DFT results

Formula, Space group, Case, Method, Remark, Result, expt.
FeCoNi, P3m1, +1.5% uniaxial strain along [0001], SevenNet-l3i5 (machine-learned potential), -, strain-induced change in total energy 2.702 meV per atom; tension-positive uniaxial stress 5.413 GPa, -
Sr2MgWO6, I4/m, "-3% biaxial strain in the (001) plane, other dimensions held", DFT-PBEsol, -, strain-induced change in total energy 23.90 meV per atom; mean in-plane normal stress in the tension-positive convention -11.12 GPa, -
Na₃V₆N₁₁, P4bm, -, PET-OMat-S (machine-learned potential), -, volume 14.3 A^3/atom, -
Ni₂ZnGe, Fm3̄m, -, DFT-r2SCAN, -, "near-Fermi-level density of states (DOS, window half-width ≈ 0.2 eV) 0.443 states/eV per atom; average Fermi velocity 6.852 10⁵ m/s", -
ordered SnMoS₃.₅Se₀.₅, P3m1, -, DFT (LDA), doubtful: it includes the strain energy of another functional's geometry, formation energy per atom -0.52 eV per atom, -
Na2CoHfO4, C2/m, -, PET-OMat-S (machine-learned potential), -, compression modulus 101 GPa, -
Ru₂AuGa, P4/mmm, -, revPBE, -, "near-Fermi-level density of states (DOS, window half-width ≈ 0.2 eV) 1.312 states/eV per atom; average Fermi velocity 3.083 10⁵ m/s", -
Mg3ZnS4, C2/m, -1.2% biaxial strain in the (010) plane, DFT-r2SCAN, doubtful, harmonic average of the effective mass of holes over crystal directions 0.695 mₑ, -
Ba₂PdWO₆, Fm3̄m, -, DFT-PBEsol, -, theoretical density 7.983 g/cm³; mean distance to the closest neighbouring atom 2.144 Å; lattice parameter along the a axis 8.193 Å; average distance from the Pd site to its 6 nearest neighbors 2.171 Å, -
CdZn₂O₃, P6₃mc, uniaxial [0001] strain of +0.8%, DFT-r2SCAN, -, volume 13.2 A^3/atom, -
WTiO₄, Cmmm, -, DFT-PBEsol, -, "near-Fermi-level density of states (DOS, window half-width ≈ 0.2 eV) 0.584 states/eV per atom", -
ordered Zr₀.₄Ti₀.₆N, R3̄m, -, DFT (LDA), -, calculated bandgap energy 0.00 eV, -
tantalum monoarsenide (TaAs), I4₁md, -, MACE-MPA-0 (machine-learned potential), -, elastic constant C44 137.6 GPa, -
W3S4Se2, -, "sheet, +2.4% biaxial strain in its plane", DFT-PBEsol, doubtful, electron affinity χ 3.83 eV, -
SrCa2F6, I4/mmm, +1.5% uniaxial strain along [100], PET-OMAD-S (machine-learned potential), -, volume 14.2 A^3/atom, -
NbCr₃C₄, Pmmm, using the VCr₃C₄ cell parameters, DFT-r2SCAN, -, "near-Fermi-level density of states (DOS, window half-width ≈ 0.2 eV) 0.543 states/eV per atom; degree of spin polarisation around EF 52.32 %; maximum local spin moment 1.812 μ_B", -
ZrSnSe4, I-4, +1.5% biaxial strain in the (110) plane, HSE06@PBE, -, calculated bandgap energy 1.67 eV, -
CoNi2GeSi2, Pm, -, vdW-DF-cx, -, formation energy per atom -0.38 eV per atom, -
strontium titanium trioxide (SrTiO₃), R3m, under biaxial strain of +2.25% in the (112̄0) plane, PET-OMat-S+D3(BJ) (machine-learned potential), -, strain-induced change in total energy 10.17 meV per atom; mean in-plane normal stress in the tension-positive convention 5.701 GPa, -
ordered Si₀.₅Sn₀.₅, Pmma, -, DFT-PBEsol, -, formation energy per atom 0.33 eV per atom, -
ThMnSe3, Cmcm, -, DFT-r2SCAN, not the ground state, "near-Fermi-level density of states (DOS, window half-width ≈ 0.2 eV) 0.041 states/eV per atom; degree of spin polarisation around EF 6.52 %; maximum local spin moment 4.256 μ_B", -
LaBiTe3, Cmcm, -, DFT-PBE, -, volume 36.5 A^3/atom, -
ordered Cd₀.₂₅Mg₀.₅Zn₀.₂₅O, Amm2, under biaxial strain of +1.2% in the (001) plane, DFT-PBEsol, -, volume 13.6 A^3/atom, -
Hf₂Si₃C₅, R3m, -, PET-MAD-S 1.6 (machine-learned potential), -, isotropic shear modulus μ (Hill approximation) 74.72 GPa; E_VRH 196.0 GPa; elastic constant C11 325.0 GPa; elastic constant C12 88.34 GPa; elastic constant C13 94.45 GPa; elastic constant C33 357.0 GPa, -
ordered W₀.₅Mo₀.₅SSe, P3m1, at p = 2 GPa, GLLB-SC, -, harmonic average of the effective mass of holes over crystal directions 0.760 mₑ, -
ordered In₀.₅Ga₀.₂₅Sc₀.₂₅N, I4̄, under biaxial strain of +2.4% in the (100) plane, CHGNet 0.3.0 (machine-learned potential), -, strain-induced change in total energy 3.404 meV per atom; mean in-plane normal stress in the tension-positive convention 1.618 GPa, -
BiSbTe₂, P3m1, under biaxial strain of -3.6% in the (0001) plane, vdW-DF-cx, -, volume 31.7 A^3/atom, -
calcium thioaluminate (CaAl₂S₄), Fd3̄m, -, DFT-r2SCAN, -, volume 21.1 A^3/atom, -
rock-salt YSe, Fm-3m, -, DFT-r2SCAN, -, lattice parameter along the a axis 5.759 Å; theoretical density 5.837 g/cm³; mean distance to the closest neighbouring atom 2.880 Å; shortest center-to-vertex distance in the Y coordination polyhedron 2.880 Å; maximum first-shell bond length around yttrium 2.880 Å, "a = 5.711 Å (NaCl type, 298 K)"
ordered MoS₁.₂₅Se₀.₇₅, Pm, under biaxial strain of +0.8% in the (001) plane, PBE+D3(BJ), -, lattice parameter along the a axis 5.573 Å; lattice parameter b 3.222 Å; c lattice constant 12.32 Å; theoretical density 5.861 g/cm³; mean distance to the closest neighbouring atom 2.433 Å; shortest center-to-vertex distance in the Se coordination polyhedron 2.523 Å, -
CrNBr, Cmmm, at p = 6 GPa, DFT-PBEsol, -, "near-Fermi-level density of states (DOS, window half-width ≈ 0.2 eV) 0.476 states/eV per atom; degree of spin polarisation around EF 70.74 %; maximum local spin moment 2.286 μ_B", -
ordered W₀.₅Mo₀.₅O₃, P2₁/m, under biaxial strain of +1.5% in the (001) plane, HSE06@PBE, -, calculated minimum direct band gap 3.848 eV, -